Simulation summary

According to r2SCAN+SOC, WTi3 (Pm-3n) has a computed band gap of 0.00 eV.
At the DFT-PBEsol level, TaVTiC3 (Imm2) shows a lowest optical phonon at the zone centre (negative if imaginary) of 178.5 cm⁻¹.
According to DFT-HSE06, Ti4W (C2/m) (remark: without LO-TO splitting) has a top optical phonon of 248 cm⁻¹.
At the optPBE-vdW level, Sc2CuSn (P4/mmm) shows a density of states within about 0.2 eV of the Fermi level of 0.876 states/eV per atom and a mean Fermi velocity of 2.521 10⁵ m/s.
According to DFT-r2SCAN, Ta2W2Al (I4/mmm) has a density of 15.14 g/cm³, a mean distance to the nearest neighbour of 2.764 Å, a lattice constant a of 3.310 Å, a lattice constant c of 15.15 Å and a mean distance from the Al site to its 8 nearest neighbours of 2.797 Å.
According to PBEsol+SOC, Ag3Ni2 (R-3m) (remark: doubtful) has a largest spin moment on one atom of 0.249 μB.
According to PET-OMat-S (machine-learned potential), SnMoTi2 (P4/mmm) has a volume of 17.4 Å³ per atom.
At the optB86b-vdW level, Al4BAs5 (R3m) (on the lattice of Al4BP5) shows a computed smallest direct gap of 0.693 eV.
According to DFT-HSE06, Cd2Zn2S3Te (P3m1) has a computed smallest direct gap of 0.441 eV and a hole mass (harmonic mean over directions) of 0.312 m_e.
According to DFT (LDA), InRbC2O6 (R-3) has an energy of formation of -1.81 eV per atom.
At the optB88-vdW level, ZnCdMgSeS2 (C2) shows a mean electron mass of 0.16 electron masses.
At the DD-RSH-CAM level, gallium(III) selenide (I4_1md) (+2.4% biaxial strain in the (001) plane) shows a computed smallest direct gap of 3.260 eV. When unstrained Ga2Se3 (α, sphalerite, F-43m) is measured, the smallest direct gap is 2.1 eV.
According to DFT-r2SCAN, Cd4BeS5 (I-4) (at 1 GPa) has a lowest optical phonon at the zone centre (negative if imaginary) of 62.21 cm⁻¹, a mean electronic relative permittivity of 5.456, a long-wavelength refractive index (mean over directions) of 2.336 and a birefringence (extraordinary less ordinary index) of 0.009.
At the DFT-PBEsol level, MgYCu2 (Fm-3m) shows a volume of 17.6 Å³ per atom.
At the DFT-HSE06 level, CsKGa2S4 (I422) shows a computed band gap of 3.97 eV.
According to DFT-r2SCAN, Cu5AuAg2 (Cmmm) has a mean distance from Ag to its 12 nearest neighbours of 2.691 Å.